Calculated properties

formula	space group	system	method	result
YNbC₂	#166	-	r2SCAN+SOC	enthalpy of formation -0.62 eV atom⁻¹
W₂Mo₂S₇Se	#6	biaxially strained by -0.5% in the (001) plane	GFN1-xTB (tight binding)	effective mass of electrons 0.83 m₀